Simulation summary

r2SCAN predicts that the (1-10) surface plane of Gd8Al7SbO24 in P-1 has a surface energy σ of 1.15 J/m². r2SCAN gives the (112) surface plane of Mo5GeB2 in I4/mcm a surface energy σ of 2.69 J/m². r2SCAN gives the (10-10) surface plane of ThHg3 in P63/mmc a surface energy σ of 0.70 J/m². PBEsol predicts that the (116) surface of CaPd2Ag in I4/mmm has a surface energy σ of 1.10 J/m². r2SCAN predicts that the (010) surface plane of CaLaCoNbO6 in Pc has a surface energy σ of 1.10 J/m². r2SCAN predicts that the (10-11) surface plane of Ti3MoIr2 in P-3m1 has a surface energy σ of 2.96 J/m². r2SCAN+rVV10 gives the (20-21) surface plane of hcp copper in P63/mmc a surface energy σ of 2.01 J/m². Experimentally, Cu (Fm-3m) has a mean surface energy of 1.7 J/m² (approximate, solid-vapour). r2SCAN gives the (100) surface of Sc6Ni2Ge in Immm (no spin) a surface energy σ of 1.44 J/m². r2SCAN gives the (111) surface plane of D03 Fe3Ge a surface energy σ of 1.91 J/m². r2SCAN predicts that the (211) surface of Pd2Sb in I4/mmm (remark: perhaps lowered by a distortion) has a surface energy σ of 0.86 J/m². r2SCAN gives the (301) surface plane of ScMnPt2 in I4/mmm a surface energy σ of 1.58 J/m². r2SCAN gives the (20-21) surface plane of W2Mn3Si in P63/mmc a surface energy σ of 2.73 J/m². r2SCAN+rVV10 gives the (105) surface plane of Y3GeSe2 in Immm a surface energy σ of 0.93 J/m². r2SCAN+rVV10 gives the (110) surface plane of CuMg2AlSe4 in Pmn21 a surface energy σ of 0.50 J/m². r2SCAN predicts that the (120) surface plane of MgIr4B4 in P42/n has a surface energy σ of 1.70 J/m². r2SCAN+rVV10 gives the (031) surface plane of HfTi3N2 in Amm2 a surface energy σ of 2.54 J/m². r2SCAN predicts that the (130) surface plane of LaNi2Si in Cmcm (no spin) has a surface energy σ of 1.34 J/m². r2SCAN gives the (10-1) surface plane of Sr3MgAu3 in C2/m a surface energy σ of 0.60 J/m². r2SCAN predicts that the (001) surface of CaNbPd6 in P4/mmm has a surface energy σ of 1.27 J/m². r2SCAN gives the (120) surface plane of Y17Bi6InO36 in P1 a surface energy σ of 0.89 J/m². r2SCAN gives the (001) surface plane of Hf4ZrC4 in C2/m a surface energy σ of 2.28 J/m². r2SCAN gives the (10-11) surface plane of Ti2GeN in P63/mmc a surface energy σ of 1.71 J/m². r2SCAN gives the (001) surface plane of La2IrPd3Ge4 in P4mm a surface energy σ of 1.35 J/m². r2SCAN predicts that the (112) surface plane of TaSi in Cmcm has a surface energy σ of 1.54 J/m².